Computed values

- SnIn2HgAu2 [R3m, rhombohedral], (0001) facet: r²SCAN surface energy 0.53 J/m²
- aluminium orthophosphate [I-4, tetragonal], (211) facet: r²SCAN (remark: may be polar) surface energy 1.20 J/m²